At the PBE level, Hf$_2$SSe$_2$Te (P3m1) (P3m1 site ordering, fraction of unlike pairs = 10%) (remark: doubtful: it includes the strain energy of another functional's geometry) shows a formation energy per atom of -1.3 eV atom⁻¹. According to SCAN, GeSi7 (P-43m) (-2.25% biaxial strain in the (001) plane) has a minimum optical phonon frequency ω$_{min}$ at the Γ point (imaginary modes negative) of 116.8 cm⁻¹. According to PET-OMat-S (machine-learned potential), TiWAs2 (Imm2) (+0.5% biaxial strain in the (010) plane) has an energy difference ΔE with respect to the unstrained lattice of 0.526 meV/atom and an average in-plane stress (tensile positive) of 1.044 GPa. At the PBE level, cadmium zinc sulfide (CdZn$_3$S$_4$) (P3m1) (under biaxial strain of +1.5% in the (10-10) plane) shows an energy difference ΔE with respect to the unstrained lattice of 3.418 meV/atom and an average in-plane stress (tensile positive) of 1.676 GPa. According to rSCAN, a sheet of CaZnCl4 has a calculated energy band gap of 4.9 eV. At the GFN1-xTB (tight binding) level, Al$_2$PAs (R3m) (under biaxial strain of +1.2% in the (0001) plane) shows an energy difference ΔE with respect to the unstrained lattice of 2.718 meV/atom and an average in-plane stress (tensile positive) of 1.656 GPa. According to PBEsol, cadmium mercury selenide (Cd$_4$HgSe$_5$) (I-4m2) (under biaxial strain of +1% in the (100) plane) has an energy difference ΔE with respect to the unstrained lattice of 1.176 meV/atom and an average in-plane stress (tensile positive) of 0.764 GPa. At the PET-OMAD-S (machine-learned potential) level, La$_2$NP (R-3m) shows a bulk elastic modulus of 89 GPa. According to PBEsol, aluminum copper indium oxide (AlCu$_2$InO$_4$) (P-3m1) (under biaxial strain of -1.6% in the (0001) plane) has an energy difference ΔE with respect to the unstrained lattice of 5.202 meV/atom and an average in-plane stress (tensile positive) of -3.965 GPa. At the PET-OMat-S (machine-learned potential) level, magnesium tin nitride (P3m1) shows a minimum optical phonon frequency ω$_{min}$ at the Γ point (imaginary modes negative) of 129.1 cm⁻¹. At the HSE06@PBE level, cadmium zinc telluride (Cd$_3$ZnTe$_4$) (Cm) ((001) in-plane biaxial strain of +3%, no out-of-plane cell relaxation) shows a calculated energy band gap of 1.2 eV. According to PBEsol, Cd$_2$SSe (P-4m2) (+1% uniaxial strain parallel to [100]) has a volume of 26 Å3/atom. According to PBE, titanium molybdenum nitride (TiMoN$_2$) (P-3m1) (fixed ZrMoN$_2$ cell) (remark: doubtful) has a density of electronic states g(E) within roughly 0.2 eV on either side of the Fermi level of 0.348 states/eV per atom. At the PET-MAD-S 1.6+D3(BJ) (machine-learned potential) level, Al$_4$TeSe$_2$S (P3m1) shows a formation energy per atom of -0.7 eV atom⁻¹. At the GW (G0W0@PBE) level, yttrium scandium chloride (YScCl$_6$) (R3) shows a calculated energy band gap of 6.9 eV. At the PET-OMat-S (machine-learned potential) level, sodium lithium mercury telluride (NaLiHg$_2$Te$_2$) (P-3m1) (remark: without LO-TO splitting) shows a maximum zone-center phonon frequency (no LO-TO splitting) of 138 cm⁻¹.